Calculated properties

| Compound | Symmetry | Method | Remark | Result |
|---|---|---|---|---|
| orthorhombic Ga₂CuCoMn₄ | Pmn2₁ | r2SCAN | - | maximum on-site magnetic moment 3.67 μ_B; magnetic polarization J 0.00 T; unsigned degree of spin polarisation at E_F 0.0 %; energy change from FM to the most stable non-FM ordering -75 meV per magnetic atom |
| rhombohedral TbLiS₂ | R3̄m | r2SCAN+rVV10 | - | formation energy from the elements -2.14 eV atom⁻¹ |
| triclinic MnNaF₃ | P1 | r2SCAN | the magnetic order is undecided | maximum on-site magnetic moment 4.23 μ_B; magnetic polarization J 0.59 T; energy change from FM to the most stable non-FM ordering -12.4 meV per magnetic atom |
| H2SiO2 | P41212 | G0W0 with the Bethe-Salpeter equation (from r2SCAN) | - | calculated optical band gap (G0W0-BSE) 9.47 eV; lowest direct excitonic transition energy from G₀W₀ and the Bethe–Salpeter equation 9.47 eV; calculated exciton binding energy included in the optical gap 1.60 eV |
| tetragonal Ga₂Pt₂Cs | I4/mmm | r2SCAN | - | modulus of elasticity in shear 6 GPa; elastic modulus 16 GPa |
| tetragonal Pt₂NpGe₂ | P4/nmm | r2SCAN | - | maximum on-site magnetic moment 3.80 μ_B; magnetic polarization J 0.00 T; unsigned degree of spin polarisation at E_F 0.0 %; energy change from FM to the most stable non-FM ordering -8 meV per magnetic atom |
| tetragonal Ga₇Au₂Tb | I4/mmm | r2SCAN | - | formation energy from the elements -0.34 eV atom⁻¹ |
| triclinic Pb₃BaO₃Cl₂ | P1 | HSE06 | - | magnetic moment per atom 0.00 μB/atom |
| monoclinic Pb₃Pd₉Na₈ | C2/m | r2SCAN | - | mass density 6.69 g/cm3; formation energy with respect to competing phases 83 meV per atom; cohesive energy 2.87 eV atom⁻¹; DOS(E_F) 0.41 per eV per atom |
| La2AuO2F3 | P-3m1 | HSE06 | - | magnetic moment per atom 0.00 μB/atom |
| rhombohedral W₂V₂Ba₆O₁₇ | R3m | HSE06 | - | calculated E_g (direct) 3.61 eV |
| anti-K2NiF4-type Sr₄P₂O | - | HSE06 | - | calculated electronic band gap 1.94 eV |